Compound  Space group  Theory  Result
KAgBeF5  C2/c  DFT (r2SCAN)  electron density-of-states effective mass 9.5 m_0; effective conduction band density of states (300 K) 7.3e+20 cm⁻³; energy offset of the next same-spin conduction band 4.66 eV; hole effective mass 5.6 m_0; hole density-of-states effective mass 5.0 m_0; N_V (300 K) 2.8e+20 cm⁻³
NaNpO4  #65  DFT (r2SCAN)  electron density-of-states effective mass 23 m_0; effective conduction band density of states (300 K) 2.8e+21 cm⁻³; energy separation to the next conduction band 0.00 eV; hole effective mass 4.3 m_0; hole density-of-states effective mass 5.5 m_0; N_V (300 K) 3.2e+20 cm⁻³
CsK2BiCl6  #15  r²SCAN+rVV10  electron density-of-states effective mass 2.7 m_0; effective conduction band density of states (300 K) 1.1e+20 cm⁻³; energy separation to the next conduction band 0.00 eV; hole effective mass 8.0 m_0; hole density-of-states effective mass 8.2 m_0; N_V (300 K) 5.9e+20 cm⁻³
Fe5O2F8  P21  r²SCAN+U  electron density-of-states effective mass 29 m_0; effective conduction band density of states (300 K) 4e+21 cm⁻³; energy offset of the next same-spin conduction band 0.16 eV; hole density-of-states effective mass 25 m_0; N_V (300 K) 3.2e+21 cm⁻³; separation of the two highest valence bands in the VBM spin channel 0.25 eV
CmPoBr  #129  r²SCAN+rVV10  electron density-of-states effective mass 0.25 m_0; effective conduction band density of states (300 K) 3.2e+18 cm⁻³; energy offset of the next same-spin conduction band 0.85 eV; opposite-spin CB edge relative to the overall CB minimum 0.42 eV; hole effective mass 0.32 m_0; hole density-of-states effective mass 0.75 m_0
C18H24CdN10O6  #2  r²SCAN+rVV10  electron density-of-states effective mass 17 m_0; effective conduction band density of states (300 K) 1.8e+21 cm⁻³; energy separation to the next conduction band 0.01 eV; hole effective mass 6.4 m_0; hole density-of-states effective mass 5.1 m_0; N_V (300 K) 2.9e+20 cm⁻³
AuGeAs  C2  DFT (r2SCAN)  electron density-of-states effective mass 0.51 m_0; effective conduction band density of states (300 K) 9.2e+18 cm⁻³; energy separation to the next conduction band 0.51 eV; hole effective mass 0.21 m_0; hole density-of-states effective mass 0.66 m_0; N_V (300 K) 1.4e+19 cm⁻³
PbZnBP2O9  P-1  DFT (r2SCAN)  electron density-of-states effective mass 7.6 m_0; effective conduction band density of states (300 K) 5.2e+20 cm⁻³; energy offset of the next same-spin conduction band 0.00 eV; opposite-spin CB edge relative to the overall CB minimum 4.00 eV; hole effective mass 4.7 m_0; hole density-of-states effective mass 4.2 m_0
MgMnF6  #163  r²SCAN+U  electron density-of-states effective mass 30 m_0; effective conduction band density of states (300 K) 4.1e+21 cm⁻³; energy offset of the next same-spin conduction band 0.00 eV; hole effective mass 7.7 m_0; hole density-of-states effective mass 15 m_0; N_V (300 K) 1.4e+21 cm⁻³
C14H18BrF2NO3  #4  r²SCAN+rVV10  electron density-of-states effective mass 6.8 m_0; effective conduction band density of states (300 K) 4.5e+20 cm⁻³; energy separation to the next conduction band 0.00 eV; hole effective mass 10 m_0; hole density-of-states effective mass 13 m_0; N_V (300 K) 1.2e+21 cm⁻³
Li2SrUF8  #82  r²SCAN+U  electron density-of-states effective mass 32 m_0; effective conduction band density of states (300 K) 4.5e+21 cm⁻³; energy offset of the next same-spin conduction band 0.24 eV; opposite-spin CB edge relative to the overall CB minimum 1.01 eV; hole density-of-states effective mass 29 m_0; N_V (300 K) 3.9e+21 cm⁻³
TlAuPSe2S  C2/m  r²SCAN+rVV10  electron density-of-states effective mass 0.59 m_0; effective conduction band density of states (300 K) 1.1e+19 cm⁻³; energy separation to the next conduction band 0.31 eV; hole effective mass 0.86 m_0; hole density-of-states effective mass 1.4 m_0; N_V (300 K) 4e+19 cm⁻³
Rb2ZrAs2S6  P-3  r²SCAN+rVV10  electron density-of-states effective mass 6.3 m_0; effective conduction band density of states (300 K) 4e+20 cm⁻³; energy separation to the next conduction band 0.53 eV; hole effective mass 1.7 m_0; hole density-of-states effective mass 5.5 m_0; N_V (300 K) 3.2e+20 cm⁻³
Sr2EuCu2NbO8  #140  DFT (r2SCAN)  electron density-of-states effective mass 12 m_0; effective conduction band density of states (300 K) 1.1e+21 cm⁻³; energy offset of the next same-spin conduction band 0.00 eV; opposite-spin CB edge relative to the overall CB minimum 0.34 eV; hole effective mass 0.81 m_0; hole density-of-states effective mass 3.6 m_0
Mg2In3VS8  R-3m  DFT (r2SCAN)  electron density-of-states effective mass 7.0 m_0; effective conduction band density of states (300 K) 4.6e+20 cm⁻³; energy offset of the next same-spin conduction band 0.81 eV; hole effective mass 3.3 m_0; hole density-of-states effective mass 3.8 m_0; N_V (300 K) 1.9e+20 cm⁻³
C8H6F3IO6S  #2  r²SCAN+rVV10  electron density-of-states effective mass 4.2 m_0; effective conduction band density of states (300 K) 2.1e+20 cm⁻³; energy separation to the next conduction band 0.05 eV; hole effective mass 8.4 m_0; hole density-of-states effective mass 7.1 m_0; N_V (300 K) 4.7e+20 cm⁻³
SrLaCuTeS2  #63  r²SCAN+rVV10  electron density-of-states effective mass 1.0 m_0; effective conduction band density of states (300 K) 2.7e+19 cm⁻³; energy separation to the next conduction band 0.29 eV; hole effective mass 0.69 m_0; hole density-of-states effective mass 1.9 m_0; N_V (300 K) 6.8e+19 cm⁻³
Li6NBr3  #73  DFT (r2SCAN)  electron density-of-states effective mass 0.40 m_0; effective conduction band density of states (300 K) 6.3e+18 cm⁻³; energy separation to the next conduction band 0.19 eV; hole effective mass 23 m_0; hole density-of-states effective mass 15 m_0; N_V (300 K) 1.4e+21 cm⁻³
CaCu2O3  #65  DFT (r2SCAN)  electron density-of-states effective mass 7.8 m_0; effective conduction band density of states (300 K) 5.5e+20 cm⁻³; energy offset of the next same-spin conduction band 0.61 eV; hole effective mass 1.2 m_0; hole density-of-states effective mass 5.8 m_0; N_V (300 K) 3.5e+20 cm⁻³
Ta2O3(SO3)2  #14  DFT (r2SCAN)  electron density-of-states effective mass 5.6 m_0; effective conduction band density of states (300 K) 3.3e+20 cm⁻³; energy separation to the next conduction band 0.00 eV; hole effective mass 8.4 m_0; hole density-of-states effective mass 13 m_0; N_V (300 K) 1.1e+21 cm⁻³
C5H11NO5S  #2  r²SCAN+rVV10  electron density-of-states effective mass 2.5 m_0; effective conduction band density of states (300 K) 9.7e+19 cm⁻³; energy separation to the next conduction band 0.35 eV; hole effective mass 3.9 m_0; hole density-of-states effective mass 4.6 m_0; N_V (300 K) 2.5e+20 cm⁻³
Rb2CaHf3O8  #160  DFT (r2SCAN)  electron density-of-states effective mass 0.57 m_0; effective conduction band density of states (300 K) 1.1e+19 cm⁻³; energy separation to the next conduction band 0.46 eV; hole effective mass 3.5 m_0; hole density-of-states effective mass 11 m_0; N_V (300 K) 9.5e+20 cm⁻³
C14H18MgO  #15  r²SCAN+rVV10  electron density-of-states effective mass 3.6 m_0; effective conduction band density of states (300 K) 1.7e+20 cm⁻³; energy separation to the next conduction band 0.12 eV; hole effective mass 19 m_0; hole density-of-states effective mass 15 m_0; N_V (300 K) 1.5e+21 cm⁻³
Li2Y2PaSe6  #12  r²SCAN+rVV10  electron density-of-states effective mass 0.90 m_0; effective conduction band density of states (300 K) 2.1e+19 cm⁻³; energy offset of the next same-spin conduction band 0.21 eV; opposite-spin CB edge relative to the overall CB minimum 0.11 eV; hole density-of-states effective mass 14 m_0; N_V (300 K) 1.3e+21 cm⁻³